Simulation summary

Q: What does r2SCAN give for CsCl2 in I4/mmm?
A: The magnetic moment is 0.0 μB per atom.

Task: estimate the r²SCAN+U result for CaLa2FeO6 in C2/m.
Answer: largest atomic moment 3.31 μB, magnetisation 0.00 T and lead of parallel spins over the best other order -5 meV per magnetic atom